First-principles data

compound	space group	case	theory	remark	E_vac − E_VBM [eV]
Rb4Au2O	C2/m	(010) surface, 8.7 Å film	r2SCAN meta-GGA	-	2.60
HfGeN2O	Cc	(010) surface, 12.3 Å film	SG4	-	4.66
hexagonal SnAt2	P63mc, #186	2D slab, 1 layer	GGA-PBEsol	-	5.43
Cd3Se2Te	Cc	(010) surface, 7.6 Å film	r2SCAN meta-GGA	-	5.79
RbNaCdO2	-	(001)-oriented film, about 7 Å thick (on the ordered crystal's own axes), with Tl for the outermost Rb	DFT-LDA	-	4.73
trigonal GaBP2	P3m1, #156	(11-20)-oriented surface, 3.5 Å film	MS0	-	5.74
orthorhombic Sr2CaP4	Fdd2, #43	(0 1 0)-oriented surface, 12.8 Å film	DFT-LDA	-	3.51
Na2PdH6	Fm-3m	(111) surface, 16.7 Å film	r2SCAN meta-GGA	-	5.96
monoclinic ordered In0.25Al0.75P	Cm, #8	(0 1 0)-oriented surface, 3.9 Å film	HSE06 hybrid DFT	-	6.37
KHI2	I4/mcm	(100) surface, 7.9 Å film	HSE06 hybrid DFT	-	6.85
ordered GeSe0.5Te0.5	-	2D slab	GGA-PBEsol	doubtful	4.12
tetragonal LiAg3Cl4	I-42m, #121	(1 0 0)-oriented surface, 8.7 Å film	r2SCAN meta-GGA	-	7.34
YTeBr	Pmmn	sheet, 2 layers	rVV10	-	5.57
tetragonal Cd2HgSSe2	I-4m2, #119	(1 0 0)-oriented surface, 8.5 Å film	HSE06 hybrid DFT	-	6.10
Cs2UO4	I4/mmm	(100) surface, 8.7 Å film	r2SCAN+D3(BJ)-ATM	-	3.64
SrHOBr	C2/m	(010) surface, 10.6 Å film	HSE06 hybrid DFT	-	6.78
hexagonal KLuO2	P63/mmc, #194	(11-20)-oriented surface, 5.0 Å film	HISS+SOC	-	4.22
Ag2SnSSe2	Cmc21	(010) surface, 10.9 Å film	HSE06 hybrid DFT	-	6.04
rhombohedral PbSnPo2	R-3m, #166	(11-20)-oriented surface, 9.2 Å film	HSE06 hybrid DFT	-	4.62
orthorhombic ordered PbSe0.6Te0.4	Immm, #71	(0 1 0)-oriented surface, 12.5 Å film	HISS+SOC	-	4.75
trigonal BaMnP2Se8	P-3, #147	(10-10)-oriented surface, 15.8 Å film	r2SCAN+rVV10	-	5.93
tetragonal ordered In0.5Al0.5P	I-42d, #122	(1 1 0)-oriented surface, 8.0 Å film	HSE06 hybrid DFT	-	6.02
trigonal K2CuCoH6	P-3m1, #164	(11-20)-oriented surface, 5.6 Å film	r2SCAN meta-GGA	-	2.85
tetragonal ScCuOS	P4/nmm, #129	(1 0 1)-oriented surface, 9.9 Å film	HSE06 hybrid DFT	-	5.07